DFT results

Nb₂CN (space group Fd-3m, #227) by GGA-PBE -> average volume per atom 11.1 Å^3/atom